Computed values

Formula & System & Functional & Remark & Si-O internuclear distance across the new bond in the optimized product structure [angstrom] \\
\hline
OH-terminated amorphous SiO$_2$ (4.1 OH/nm²) & reaction O-H* + (O)2Si(SiCl3)Cl* → (O)3Si(SiCl3)* + HCl (later ligand exchange; following O-H* + Si2Cl6 → O-Si(SiCl3)Cl2* + HCl and then O-H* + O-Si(SiCl3)Cl2* → (O)2Si(SiCl3)Cl* + HCl; the grafted Si is bonded to two O of the surface; SiCl3 = trichlorosilyl), 1.45 nm² cell & r²SCAN+rVV10 & may be largely strain; one patch of a glass that a learned potential made & 1.70 \\